Simulation summary

Formula & Space group & System & Theory & Remark & Result \\
\hline
CuAg2PS4 & Aem2, No. 39 & - & GGA-PBEsol & - & volume 19.2 Å3/atom \\
Rh-Cu compound Rh5Cu4 & I4/mmm, No. 139 & at the lattice parameters of Rh5Pt4 & r²SCAN & - & electronic density of states near the Fermi level (within about 0.2 eV) 0.913 states/eV per atom; spin polarization P close to the Fermi level -45.42 %; largest atomic spin magnetic moment 1.074 μB \\
Cu-Ir-Co-Sn compound CuIrCoSn & F-43m, No. 216 & - & SOGGA & - & electronic density of states near the Fermi level (within about 0.2 eV) 0.607 states/eV per atom; avg. Fermi velocity vF 3.646 10⁵ m/s \\
purple plague (AuAl2) & - & - & PET-OMAD-S (machine-learned potential) & - & lowest ω_opt(Γ) (< 0 if imaginary) 221.4 1/cm \\
C18H8N4O2 & C2/m & -2% uniaxial strain along [100] & HSE06+D3(BJ) & - & computed minimum vertical band gap 2.780 eV \\
Ta4W5 & I4/mmm & - & HISS & - & volume 16.6 Å3/atom \\
C16H4Cl4N4 & P-1, No. 2 & pressurized to 1.5 GPa & rVV10 & - & a-axis length 5.607 Å; lattice constant b 6.126 Å; lattice parameter c 9.822 Å; D_calc 2.038 g/cc; average nearest-neighbor distance 1.327 Å \\
Cs4Se2TeS3 & Cc, No. 9 & P1-type order, 62% pairs of dissimilar atoms & LC-ωPBE & doubtful: it includes the strain energy of another functional's geometry & total energy with respect to the P1 configuration with 75% unlike-atom pairs 0.049 meV atom⁻¹ \\
SnRaLiNaSe4 & I-4, No. 82 & biaxially strained by -2.4% in the (001) plane & rSCAN & - & volume 28.9 Å3/atom \\
NaBiS2 & Cm & - & HSE & - & total energy with respect to the R3m configuration with 40% unlike-atom pairs 74.56 meV atom⁻¹ \\
Sc5PSe4 & I4/m & -1.6% uniaxial strain along [100] & r²SCAN & - & lattice parameter c 5.436 Å; D_calc 4.736 g/cc; average nearest-neighbor distance 2.618 Å; shortest Sc–X distance (X in the first shell) 2.516 Å; distance from Sc to its farthest first-shell neighbor 2.899 Å; average lateral strain 0.344 % \\
MoPd4Ag & Pmmm & +1.2% biaxial strain in the (010) plane & r²SCAN & - & distance from Mo to its farthest first-shell neighbor 2.798 Å; strain along the (010) plane normal -1.414 % \\